DFT results

compound; space group; case; functional; result
InScO3; R3c; -; LDA; "Voigt–Reuss–Hill shear modulus 74.42 GPa; Hill-averaged Young's modulus 197.5 GPa; elastic modulus C11 316.2 GPa; elastic modulus C12 168.8 GPa; elastic modulus C13 131.3 GPa"
Mg3HgSe2Te2; R3m; -; TM; V/N 30 Å³ per atom
SrGaB2O6; R-3; -0.5% equibiaxial strain in (0001); MVS; density of electronic states g(E) within roughly 0.2 eV on either side of the Fermi level 0.702 states/eV per atom
KMg4P3; R-3m; -; r²SCAN; hole effective mass (harmonic mean over directions) 0.475 mₑ
Mo6RuCu; Pm-3; -; PBEsol; V/N 15 Å³ per atom
TiFeNiAl; F-43m; +1.5% biaxial strain in the (001) plane; WC; "density of electronic states g(E) within roughly 0.2 eV on either side of the Fermi level 0.764 states/eV per atom; mean Fermi speed 2.640 10⁵ m/s; spin polarization ratio near the Fermi energy 5.25 %; maximum spin magnetic moment on a single atom 0.404 μ_B"
Ga4Te3Se; Pm; -; r2SCAN+D3(BJ); V/N 29 Å³ per atom
Pb2ScNbO6 (lead scandium niobate); P4/mmm; -; HSE06; V/N 13 Å³ per atom
Na2YBiO4; P2/m; -; evGW0@PBEsol; computed smallest valence-to-conduction band gap at the same k-point 3.670 eV
SrHOCl; P63mc; -; HSE06; computed smallest valence-to-conduction band gap at the same k-point 6.601 eV
Ti3MoCuNi; I4/mmm; +2% equibiaxial strain in (110); HSE12s; V/N 15 Å³ per atom
Ga5Sb3N6As2; P3m1; keeping the Ga5Al3N6As2 lattice; r²SCAN; lowest ω_opt(Γ) (< 0 if imaginary) -45.40 1/cm